First-principles data

| formula | system | method | remark | initial-state W 4f BE shift due to the defect for the atom with the lower of 2 distinct values 2.4 Å from its center [eV] | initial-state W 4f core-level shift (CLS) in binding energy due to the defect for a single atom at 2.4 Å from its centre (higher in value of 2 inequivalent sites there) [eV] | initial-state Al 2p BE with the defect minus that without it, for one atom 2.5 Å from the defect center [eV] | initial-state O 1s BE with the defect minus that without it, for one atom 2.6 Å from the defect center [eV] | initial-state O 1s BE with the defect minus that without it, for one atom 2.7 Å from the defect center [eV] | initial-state Al 2p BE with the defect minus that without it, for one atom 2.9 Å from the defect center [eV] |
|---|---|---|---|---|---|---|---|---|---|
| amorphous Al2O3 sandwiched between W(110) electrodes with 6.2 additional O atoms/nm² | Cl on O's site (1.8 Å into the amorphous Al2O3 from the electrode's outer plane; nearest its centre are Cl at 0.0 Å, W at 2.4 Å and W at 2.4 Å) in a stack | PBEsol on r²SCAN geometries | atoms' shifts narrowly missed their lab check; one small model of the interface; the stack has a lower, rebuilt form; includes a wider rearrangement of the stack; atoms move off their sites | -0.10 | 0.35 | 0.23 | 0.46 | -0.18 | -0.18 |